Calculated properties

With WC, we obtain for VF2 in P42/mnm a net magnetic moment μ of 1.00 Bohr magnetons per atom.